Simulation summary

At the DFT-PBEsol level, CaIrRuSn2 (I-4m2, tetragonal) shows an elastic constant C33 of 156.8 GPa, an elastic constant C44 of 22.05 GPa, a Poisson's ratio (Hill average) of 0.365, a longitudinal speed of sound in a polycrystal of 4.013 km/s, a transverse speed of sound in a polycrystal of 1.851 km/s and an elastic Debye temperature of 223.6 K.

At the r²SCAN+rVV10 level, Pd3NiSi2 (P-4m2, tetragonal) shows a volume of 15 Å³ per atom.